formula & theory & remark & free energy of adsorption with harmonic vibrational contributions at 200 °C and 10 Pa [eV] & free energy of adsorption with harmonic vibrational contributions at 300 °C and 10 Pa [eV] & free energy of adsorption with harmonic vibrational contributions at 400 °C and 10 Pa [eV] \\
\hline
Mo(CO)6* on Mo(110) & r2SCAN+rVV10//rev-vdW-DF2 & the same calculation in rev-vdW-DF2 missed its lab check on binding energies & -3.82 & -3.50 & -3.19 \\